DFT results

| crystal | system | theory | remark | initial-state O 1s core-level binding energy shift relative to the O average in the defect-free film [eV] | O 1s binding energy shift in the initial-state approximation, relative to the same atom without the defect [eV] |
|---|---|---|---|---|---|
| amorphous InGaZnO4 of low density (5.24 g/cm³) | O atom (bonded to 2 Ga and 1 Zn; 3.06 Å from the defect) at an O vacancy (charge +2; the missing O was bonded to 2 Ga and 1 Zn; nearest metals Zn at 2.8 Å, Ga at 3.0 Å, Ga at 3.1 Å, Ga at 3.1 Å and Zn at 3.1 Å) | DFT-r2SCAN | not checked against measurements; a learned potential made the glass; includes a lasting rearrangement of the glass; without the cell's charged background, about 0.2 eV higher per unit of positive charge; with the core hole its sign may differ | 0.55 | -0.17 |